When Zr₂TaNb₂N₅ (Imm2) (+3% uniaxial strain along [100]) is calculated with DFT (r2SCAN) (remark: doubtful), the E(ε) − E(0) is 9.226 meV per atom.